First-principles data

HSE gives BaAs₄O₆Te (P6/mmm, no. 191) a computed electronic band gap of 1.34 eV.
a learned potential, on slabs that it relaxed and DFT didn't predicts that Ca2ErH3 (P3m1) (face: (0 0 1)) has an average surface energy of the equilibrium crystal shape from slabs relaxed with a machine-learned potential rather than DFT of 0.63 J m⁻², a percentage area of the dominant form in the equilibrium habit, from slabs optimised with a machine-learned interatomic potential and not DFT of 60 %, an equilibrium crystal shape (ECS) flatness (slabs relaxed by ML potential, not DFT) of 1, an equilibrium crystal shape (ECS) elongation from MLFF-relaxed slabs without DFT relaxation of 1.02, a sphericity of the equilibrium crystal shape from slabs relaxed with a machine-learning potential rather than DFT of 0.89 and an A({001})/A_total in the Wulff construction (slabs relaxed by MLIP only, not DFT) of 21 %.
PBEsol gives ZrO2: monoclinic ZrO2 with 1 Nb added, and 1 O and 1 Zr removed, in charge state +1, structure 46653a a net change in energy since the start of -0.26 eV.
HSE predicts that the lithium beryllium sulfide Li₂BeS₂ (P-4m2, no. 115) has a computed electronic band gap of 3.67 eV.